Simulation summary

## Sn2Au2CuAg (110) in Cmme, 5.3 Å thick film
vdW-DF-C09 results
remark: doubtful: it includes the strain energy of another functional's geometry
surface energy γ: 1.04 J/m²

## NbIr8 in I4/mmm, (110) surface, 11.6 Å film
PBEsol results
surface energy γ: 3.18 J/m²

## BiSnAu2 (100) in Pmmn, 8.8 Å thick film
r²SCAN+SOC results
remark: doubtful: it includes the strain energy of another functional's geometry
surface energy γ: 0.62 J/m²

## SrHN (010) in Cmcm, 12.6 Å thick film
PBEsol results
surface energy γ: 0.62 J/m²

## AlZn2Ba (11-20) in R3m, 8.7 Å thick film
rMS-RPBEl results
remark: doubtful: it includes the strain energy of another functional's geometry
surface energy γ: 0.57 J/m²

## Sc2HfIr2 in P-3m1, (11-20) surface, 6.7 Å film
PET-OMAD-S (machine-learned potential) results
surface energy γ: 1.75 J/m²

## Ge6TeSe5 (010) in Cm, 11.9 Å thick film
PBEsol results
surface energy γ: 0.32 J/m²

## ZrNi2Sn in P63/mmc, (10-10) surface, 11.0 Å film
HSE06 results
remark: doubtful: it includes the strain energy of another functional's geometry
surface energy γ: 2.19 J/m²

## BiCsSTe (11-20) in R3m, 8.7 Å thick film
LDA results
remark: doubtful: it includes the strain energy of another functional's geometry
surface energy γ: 0.36 J/m²

## Mg5Rh4Pt in P4/mmm, (110) surface, 6.6 Å film
PET-MAD-S 1.6 (machine-learned potential) results
surface energy γ: 1.75 J/m²

## Al6FeGe2 (10-10) in P-62m, 17.5 Å thick film
PET-OMat-S (machine-learned potential) results
surface energy γ: 0.62 J/m²

## SnPd7Ge2 (100) in I4/mmm, 8.0 Å thick film
mBEEF results
remark: doubtful: it includes the strain energy of another functional's geometry
surface energy γ: 1.20 J/m²